First-principles data

amorphous Ta2O5 with 4.7 OH per nm², reaction MoCl5 → MoCl4* + Cl* at a full inhibitor layer of acetylacetone (enol) (bound by Hacac + OH* → C5H7O2* + H2O; 3.1 per nm²), less one molecule per cell,, 1.27 nm² cell by optB88-vdW//r2SCAN+rVV10 (remark: not checked against measurements; from a constrained structure, not a true saddle; one patch of a glass that a learned potential made; the reference layer relaxed to a lower form; the slab has a lower form) -> transition-state energy relative to the separated reactants -0.96 eV, energy barrier with respect to the adsorbed state 0.59 eV
polar Pca2_1 Hf0.5Zr0.5O2(111) slab between the (0001) faces of two ruthenium electrodes shorted together, 6 cation planes thick, ordered alloy, at -1% biaxial strain, hcp Ru strained to fit the film, abrupt single-domain model, polarization counted from cubic fluorite by r2SCAN+rVV10 (remark: not checked against measurements) -> algebraically smaller principal strain of the electrode made commensurate with the film (compression negative) -1.1 %, higher principal epitaxial strain of the electrode on the film (tensile positive) 1.6 %